DFT results

When La2Te2BrCl (space group P21/c) (2 + 2 superlattice) is calculated with DFT (PBE), the mean distance from Cl to its 12 nearest neighbours is 3.466 Å and the mean distance from Br to its 12 nearest neighbours is 3.495 Å.